DFT results

VN(100) grown on RbErS₂(0001) by r²SCAN+rVV10 => minimum interfacial distance 3.08 angstrom, interface dipole Δ 2.03 eV
Sm(0001) grown on SiS₂(100) by r²SCAN+rVV10 => minimum interfacial distance 2.74 angstrom, interface dipole Δ -0.942 eV
Ti(101̄0) grown on RbCaF₃(100) by r²SCAN+rVV10 => minimum interfacial distance 1.98 angstrom, interface dipole Δ 3.65 eV
Ti₂InN(0001) grown on AlP(110) by r²SCAN+rVV10 => minimum interfacial distance 2.48 angstrom, interface dipole Δ 0.572 eV
Ag(100) grown on BeO₂H₂(001) by r²SCAN+rVV10 => minimum interfacial distance 2.56 angstrom, interface dipole Δ 0.783 eV
R-3m Bi(01-12) on C2/c BiVO4(11-1) by r²SCAN+rVV10 => minimum interfacial distance 2.85 angstrom, interface dipole Δ -0.119 eV
rock-salt NbN(100) grown on Sr₄As₂O(001) by r²SCAN+rVV10 => minimum interfacial distance 2.60 angstrom, interface dipole Δ 0.820 eV
P63/mmc Ho(10-10) on P63/mmc Mg3BN3(10-10) by r²SCAN+rVV10 => minimum interfacial distance 2.40 angstrom, interface dipole Δ 1.18 eV